Computed values

r²SCAN gives H interstitial defect in a low-density amorphous InGaZnO₄ network (5.24 g cm⁻³) (charge: +1, geometry: hydroxyl, O–Ga: 2.02 Å, O–In: 2.06 Å, H to next O: 1.69 Å) (remark: a learned potential made the glass; this method's wavenumbers just missed their lab check) an O-H stretching frequency in the harmonic approximation of 3336 1/cm, an interatomic distance of the O–H bond of 0.981 Å and a Bader charge on H of 0.62 e.